{"compound": "triclinic AlGa2In3Sb6", "space_group": "P1, no. 1", "system": "Sn-for-In substitution (site 1 of 3), substitution level 1/6", "method": "PBEsol", "computed gap between filled and empty levels [eV]": 0.000}
{"compound": "sylvanite AgAuTe4", "method": "HSE06", "computed gap between filled and empty levels [eV]": 0.125}
{"compound": "trigonal F6K2Pt", "space_group": "P-3m1, no. 164", "system": "O-for-F substitution, with 16.7% oxygen", "method": "HSE06@PBE", "computed gap between filled and empty levels [eV]": 2.225, "net spin moment of the cell [μB]": 1, "largest spin moment on one atom [μB]": 0.385}
{"compound": "AlBP2", "space_group": "P-4m2", "system": "neutral B interstitial, 32-atom cell", "method": "PBE+D3(BJ)", "computed gap between filled and empty levels [eV]": 0.050}
{"compound": "Mg4AsBr3Cl2", "space_group": "P-62m", "system": "Cu substituting for Mg (next to 2 As and 3 Br), 12.5% Cu", "method": "r2SCAN", "computed gap between filled and empty levels [eV]": 0.563}
{"compound": "monoclinic MoO6W", "space_group": "P21/m, no. 11", "system": "N-for-O substitution (site 2 of 6), with 8.33% nitrogen", "method": "r2SCAN", "computed gap between filled and empty levels [eV]": 0.000}
{"compound": "MoSSe", "space_group": "P-3m1", "system": "N substituting for Se, under -3% of biaxial strain in the (0001) plane (on the ordered crystal's own axes), 12.5% N", "method": "r2SCAN", "computed gap between filled and empty levels [eV]": 0.000}
{"compound": "trigonal CGe2Si3", "space_group": "P3m1, no. 156", "system": "Sb-for-Si substitution (site 5 of 6), with 5.56% antimony", "method": "r2SCAN", "computed gap between filled and empty levels [eV]": 0.000}
{"compound": "monoclinic GeSi", "space_group": "C2/m, no. 12", "system": "neutral Si monovacancy, biaxial ε∥ = -1% in (11-20) ({110} in cubic indices), 36 atoms/cell", "method": "PBEsol", "computed gap between filled and empty levels [eV]": 0.000}
{"compound": "trigonal SSe3W2", "space_group": "P3m1, no. 156", "system": "Fe-for-W substitution (next to 6 Se), with 12.5% iron", "method": "rev-vdW-DF2", "computed gap between filled and empty levels [eV]": 0.000}
{"compound": "orthorhombic BiClCu3O8Se2", "space_group": "Pmmn, no. 59", "system": "neutral Cu monovacancy (site 1 of 2), 30-atom simulation cell", "method": "HSEsol", "computed gap between filled and empty levels [eV]": 1.070, "net spin moment of the cell [μB]": 3, "largest spin moment on one atom [μB]": 0.716}
{"compound": "TlBiSe2", "space_group": "R-3m", "system": "Pb substituting for Bi, 1 in 7", "method": "PBEsol", "computed gap between filled and empty levels [eV]": 0.000}
{"compound": "CrGeTe3", "system": "Al-for-Ge substitution in a sheet, substitution level 1/6", "method": "PBEsol", "remark": "doubtful: the moment doesn't fit the electron count, so bands are partly filled on this k-mesh", "computed gap between filled and empty levels [eV]": 0.000}
{"compound": "trigonal Cd2HgS4Zn", "space_group": "P3m1, no. 156", "system": "As-for-S substitution (next to 3 Cd and 1 Hg), with 6.25% arsenic", "method": "HSE06", "computed gap between filled and empty levels [eV]": 0.000}
{"compound": "tetragonal AsBeLi", "space_group": "P4/nmm, no. 129", "system": "neutral As monovacancy, 48-atom simulation cell", "method": "B3LYP", "computed gap between filled and empty levels [eV]": 0.000}
{"compound": "trigonal AlGaNP", "space_group": "P3m1, no. 156", "system": "neutral Al-on-Ga antisite defect, 36-atom simulation cell", "method": "PBEsol", "computed gap between filled and empty levels [eV]": 0.000}
{"compound": "trigonal AlGaN2", "space_group": "P3m1, no. 156", "system": "Si-for-N substitution (site 1 of 6), with 16.7% silicon", "method": "PBEsol", "computed gap between filled and empty levels [eV]": 0.000}
{"compound": "tetragonal HgTe2Zn", "space_group": "P-4m2, no. 115", "system": "Bi-for-Te substitution, with 5% bismuth", "method": "PBE", "remark": "doubtful: the moment doesn't fit the electron count, so bands are partly filled on this k-mesh", "computed gap between filled and empty levels [eV]": 0.000}
{"compound": "monoclinic AlAs3GaIn", "space_group": "Pm, no. 6", "system": "Pb-for-Al substitution (site 1 of 2), substitution level 1/4", "method": "PBEsol", "computed gap between filled and empty levels [eV]": 0.000}
{"compound": "triclinic Cd3Hg3Se2Te4", "space_group": "P1, no. 1", "system": "I-for-Se substitution (site 1 of 2), substitution level 1/4", "method": "PBEsol", "computed gap between filled and empty levels [eV]": 0.000}
{"compound": "tetradymite-type Sb2SeTe2", "space_group": "R-3m", "method": "PBE+D3(BJ)", "computed gap between filled and empty levels [eV]": 0.037}
{"compound": "In5AlP6", "space_group": "P-4m2", "system": "O substituting for P (site 2 of 3), 1 in 12", "method": "PBE", "computed gap between filled and empty levels [eV]": 0.000}
{"compound": "beta-N4Si3", "space_group": "P63/m, no. 176", "system": "neutral N monovacancy (site 2 of 2), 28-atom simulation cell", "method": "HSEsol", "computed gap between filled and empty levels [eV]": 0.000}
{"compound": "monoclinic BaO6SrTi2", "space_group": "Pm, no. 6", "system": "P-for-O substitution (site 4 of 4), substitution level 1/18", "method": "PBEsol", "computed gap between filled and empty levels [eV]": 0.000}